DFT results

Ag3Bi [Pm-3m] | GGA-PBE (remark: doubtful: differences from other cells or methods may come from unequal k-meshes, smearings or other settings) | lowest zone-center optical phonon frequency (negative if imaginary) 60.46 cm⁻¹